DFT results

free-standing (100) slab of monoclinic (P21/c) HfO2 with 4 cation layers, bare
functional: r²SCAN+rVV10
remark: not checked against measurements
surface energy per unit area (mean of both faces): 2.19 J m-2
ΔE vs. bulk monoclinic (P21/c): 930.7 meV per cation
size of the vacuum-level shift from one face to the other: 0.00 eV

free-standing (112) slab of tetragonal (P42/nmc) ZrO2 with 8 cation layers, indexed on a 3.6 × 3.6 × 5.2 Å cell, with 3 H2O taken up on each face per 37 Å² cell
functional: r²SCAN+rVV10
remark: this method missed its lab check; it may have no barrier to the lower form; only metastable
surface energy per unit area (mean of both faces, relative to the crystal and free H2O at 0 K): -0.18 J m-2
binding energy per adsorbed H2O relative to the pristine film (negative for favorable binding): -1.634 eV

free-standing (011) slab of polar orthorhombic (Pca21) Hf0.5Zr0.5O2 with 12 cation layers, polar axis c, Hf and Zr in alternate planes, with 3 H2O taken up on each face and 1 × (H⁺ taken off on the positive face and H⁺ added on the negative face) per 37 Å² cell
functional: LDA on r²SCAN+rVV10 geometries
remark: not checked against measurements
surface energy per unit area (mean of both faces, relative to the crystal and free H2O at 0 K): -0.50 J m-2
ΔE vs. bulk m-phase (P21/c) and free H2O at 0 K: -53.3 meV per cation
parent-crystal ΔE vs. bulk monoclinic (P21/c): 43.3 meV per cation